DFT results

Q: What does DFT (PBEsol) give for Li2TaNbO6 (space group R3) (remark: doubtful: it includes the strain energy of another functional's geometry)?
A: The energy of formation is -2.70 eV per atom.

Q: What does PBEsol+D3(BJ) give for rhombohedral Ga₂Se₃ (space group No. 167) (remark: doubtful: it includes the strain energy of another functional's geometry)?
A: The energy of formation is -0.44 eV per atom.
In the lab, Ga2Se3 (phase not stated) shows a formation enthalpy of -406 kJ/mol, or -0.841 eV/atom (298 K, emf cell).

Task: estimate the vdW-DF2 result for rhombohedral B₄Ge (space group No. 166).
Answer: energy of formation 0.35 eV per atom

Q: What does r2SCAN meta-GGA give for zinc-blende BiGa (space group No. 216)?
A: The energy of formation is -0.02 eV per atom.

Q: What does DFT (PBE) give for orthorhombic Al₄Ni₃Pt (space group No. 65) (remark: doubtful: it includes the strain energy of another functional's geometry)?
A: The energy of formation is -0.71 eV per atom.

Q: What does DFT (PBEsol) give for trigonal Al₆AgCo₃Ir₂ (space group No. 164) (remark: doubtful: it includes the strain energy of another functional's geometry)?
A: The energy of formation is -0.57 eV per atom.

Task: estimate the DFT (PBEsol) result for trigonal Ge₂Y₂Te₅ (space group No. 164).
Answer: energy of formation -0.77 eV per atom

Task: estimate the r2SCAN meta-GGA result for tetragonal TaInSr₂O₆ (space group No. 123).
Answer: energy of formation -2.91 eV per atom